HSE06 gives LiBeGa4As5 in I-4 a theoretical energy gap of 1.74 eV.